DFT results

According to r2SCAN+rVV10, terbium-doped Hf0.5Zr0.5O2 in the polar Pca2_1 phase, Tb on 12.5% of cation sites with compensating V_O on 3.12% of O sites (stress-free, one quasi-random Hf14Zr14Tb4O62 cell) has an average Bader charge of Tb of 2.20 e, an average Bader charge of Hf of 2.72 e, an average Bader charge of Zr of 2.68 e and an average Bader charge of O of -1.36 e.
At the r2SCAN+rVV10 level, terbium-doped ZrO2 in the polar Pca2_1 phase, Tb on 6.25% of cation sites with compensating V_O on 1.56% of O sites (stress-free, one quasi-random Zr30Tb2O63 cell) shows an average Bader charge of Tb of 2.21 e, an average Bader charge of Zr of 2.69 e and an average Bader charge of O of -1.35 e.
At the r2SCAN+rVV10 level, terbium-doped HfO2 in the polar Pca2_1 phase, Tb on 12.5% of cation sites with compensating V_O on 3.12% of O sites (stress-free, one quasi-random Hf28Tb4O62 cell) shows an average Bader charge of Tb of 2.20 e, an average Bader charge of Hf of 2.72 e and an average Bader charge of O of -1.37 e.